Calculated properties

We ran hybrid DFT (HSE06) on interstitial O in α-quartz SiO2 (space group P3221) (in its lowest form at each charge) (remark: not checked against measurements) and found that its lowest principal value of the elastic dipole (positive if it expands the crystal) (charge 0) is -1.2 eV, its middle principal value of the elastic dipole (positive if it expands the crystal) (charge 0) is -0.3 eV and its highest principal value of the elastic dipole (positive if it expands the crystal) (charge 0) is 11.8 eV.
We ran RPBE ΔSCF on r²SCAN+rVV10 geometries on an F atom (bonded to 2 Al and Ru of the surface) of reacted WF6 (split into F4W (on Al and Ru) and 2 × F (on Al and Ru)) on RuAl(110) (clean surface) (adsorbate coverage of 1.00 per nm²) (remark: not checked against measurements; other products may be lower) and found that its core-level F 1s binding-energy shift (relative to F bonded to W in gaseous WF6, after adding the adsorbate-free surface's work function) is -3.94 eV.